Computed values

According to r²SCAN, Sn₂BiSbSe₅ (space group Cm) has an average volume per atom of 29 A^3/atom. At the PBEsol level, IrGaAl₄ (space group I4₁/amd) (remark: without LO-TO splitting) shows a top zone-centre optical mode of 368 cm-1.